Simulation summary

Crystal & System & Theory & Remark & −k$_B$ d ln k$_{des}$/d(1/T) of the gaseous product at 250 °C [eV] & log10 of the prefactor of desorption of the gaseous product in s⁻¹ at 250 °C & log10 of the desorption rate constant of the gaseous product in s⁻¹ at 250 °C \\
\hline
OH-terminated amorphous SiO$_2$ (4.1 OH nm⁻²) & reaction O-H* + RuCp2 → O-Ru(C5H5)* + CpH (RuCp2 = bis(cyclopentadienyl)ruthenium), 1.45 nm² surface unit cell, gas-phase pressure of 10 Pa & transition-state theory on r²SCAN+rVV10 & not checked against measurements; includes a surface proton's move; one patch of a glass that a learned potential made; the reference surface relaxed to a lower form; the slab has a lower form & 1.00 & 18.0 & 8.3 \\